Simulation summary

At the r²SCAN + T-matrix and Boltzmann transport level, interstitial Al in MgO in Fm-3m (charge +1, no free-carrier scattering, 1e20 defects/cm³) (remark: this method missed its lab check on dopants that give free carriers; the defect's scattering is probably a little low) shows a lattice thermal conductivity at 300 K (with only the defect's force-constant change, as if it had no mass) of 29.9 W/(m K). At the r²SCAN + T-matrix and Boltzmann transport level, Rh at the In position in GaInZnO4 in R3m (ordered structure, neutral charge state, defect concentration 1×10²⁰ cm⁻³) (remark: this method missed its lab check; the real, disordered material conducts heat much less well) shows a lattice thermal conductivity at 300 K (perpendicular to c) of 25.9 W/(m K) and a lattice thermal conductivity at 300 K (along c) of 16.7 W/(m K). At the PBEsol (partly with r²SCAN force constants) + T-matrix and Boltzmann transport level, Pt at the Al position in AlN (1 × 10^20 defects per cm^3, each with charge +1 and 2 unpaired electrons, no scattering by free carriers, mean over crystal directions) (remark: the same calculation in r2SCAN missed its lab check on dopants that give free carriers; the defect's scattering is probably a little low; leaves out scattering by the defect's spin or reorientation) shows a lattice thermal conductivity at 300 K (free paths limited by boundaries to 20 nm) of 26.8 W/(m K), a lattice thermal conductivity at 300 K (free paths limited by boundaries to 100 nm) of 52.7 W/(m K) and a lattice thermal conductivity at 300 K (free paths limited by boundaries to 1000 nm) of 75.6 W/(m K). According to PBEsol (partly with r²SCAN force constants) + T-matrix and Boltzmann transport, interstitial Pd in diamond cubic Si in Fd-3m (neutral, 1e20 defects/cm³) (remark: the same calculation in r2SCAN missed its lab check; rough, as an atom is too loosely held to be harmonic) has a lattice thermal conductivity at 300 K (with only the defect's force-constant change, as if it had no mass) of 68.8 W/(m K). According to HSE06 (partly with r²SCAN force constants) + T-matrix and Boltzmann transport, B at the P position in InP (neutral defect with 2 unpaired electrons, concentration 1 × 10²⁰ cm⁻³) (remark: the same calculation in r2SCAN missed its lab check; leaves out scattering by the defect's spin or reorientation; rough, as its electronic state depends on the k-points) has a lattice thermal conductivity at 300 K (free paths limited by boundaries to 20 nm) of 3.52 W/(m K), a lattice thermal conductivity at 300 K (free paths limited by boundaries to 100 nm) of 6.78 W/(m K) and a lattice thermal conductivity at 300 K (free paths limited by boundaries to 1000 nm) of 10.9 W/(m K). According to r²SCAN + T-matrix and Boltzmann transport, Mn on Sn's site in rutile SnO2 in P42/mnm (neutral, 3 unpaired electrons, 1e20 defects/cm³) (remark: this method missed its lab check; leaves out scattering by the defect's spin or reorientation) has a lattice thermal conductivity at 300 K (perpendicular to c) of 35.9 W/(m K) and a lattice thermal conductivity at 300 K (along c) of 50.7 W/(m K). At the PBEsol (partly with r²SCAN force constants) + T-matrix and Boltzmann transport level, Pd on Si's site in 4H-SiC in P63mc (4H polytype, hexagonal (h) Si site, charge +2, no free-carrier scattering, 1e20 defects/cm³, averaged over directions) (remark: the same calculation in r2SCAN missed its lab check on dopants that give free carriers; from a small supercell, whose images affect the defect strongly) shows a lattice thermal conductivity at 300 K (with only the defect's mass change) of 170 W/(m K). At the r²SCAN + T-matrix and Boltzmann transport level, Sn at the Sb position in GaSb (q = -1, without phonon-carrier scattering) (remark: this method missed its lab check on dopants that give free carriers; the defect's scattering is probably a little low) shows a lattice thermal conductivity at 300 K (1e17 defects/cm³) of 36.2 W/(m K), a lattice thermal conductivity at 300 K (1e18 defects/cm³) of 36.2 W/(m K), a lattice thermal conductivity at 300 K (1e19 defects/cm³) of 35.8 W/(m K), a lattice thermal conductivity at 300 K (1e20 defects/cm³) of 32.6 W/(m K) and a lattice thermal conductivity at 300 K (1e21 defects/cm³) of 22.1 W/(m K). At the r²SCAN + T-matrix and Boltzmann transport level, Ba at the In position in cubic In2O3 (In site with S6 symmetry, charge state -1, free-carrier scattering neglected) (remark: this method missed its lab check on dopants that give free carriers; the defect's scattering is probably a little low) shows a lattice thermal conductivity at 300 K (1e17 defects/cm³) of 13.4 W/(m K), a lattice thermal conductivity at 300 K (1e18 defects/cm³) of 13.4 W/(m K), a lattice thermal conductivity at 300 K (1e19 defects/cm³) of 12.8 W/(m K), a lattice thermal conductivity at 300 K (1e20 defects/cm³) of 10.0 W/(m K) and a lattice thermal conductivity at 300 K (1e21 defects/cm³) of 5.45 W/(m K). According to HSE06 (partly with r²SCAN force constants) + T-matrix and Boltzmann transport, Cl at the P position in GaP (charge state 0, optimized geometry with off-center Cl, 1E20 defects/cc) (remark: the same calculation in r2SCAN missed its lab check; rough, as an atom is too loosely held to be harmonic) has a lattice thermal conductivity at 300 K (free paths limited by boundaries to 20 nm) of 5.34 W/(m K), a lattice thermal conductivity at 300 K (free paths limited by boundaries to 100 nm) of 9.15 W/(m K) and a lattice thermal conductivity at 300 K (free paths limited by boundaries to 1000 nm) of 13.1 W/(m K). According to HSE06 (partly with r²SCAN force constants) + T-matrix and Boltzmann transport, a substitutional Nb dopant in Ge (uncharged, 1 unpaired e⁻, niobium relaxed to a quasi-interstitial position beside the vacated site, 1E20 defects/cc) (remark: the same calculation in r2SCAN missed its lab check; leaves out scattering by the defect's spin or reorientation; rough, as its electronic state depends on the k-points) has a lattice thermal conductivity at 300 K (with only the defect's mass change) of 64.5 W/(m K) and a lattice thermal conductivity at 300 K (with only the defect's force-constant change) of 30.9 W/(m K). At the r²SCAN + T-matrix and Boltzmann transport level, an interstitial Pt atom in GaAs (neutral, defect concentration 1 × 10²⁰ cm⁻³) (remark: this method missed its lab check; rough, as an atom is too loosely held to be harmonic) shows a lattice thermal conductivity at 300 K (free paths limited by boundaries to 20 nm) of 5.06 W/(m K), a lattice thermal conductivity at 300 K (free paths limited by boundaries to 100 nm) of 8.87 W/(m K) and a lattice thermal conductivity at 300 K (free paths limited by boundaries to 1000 nm) of 12.8 W/(m K).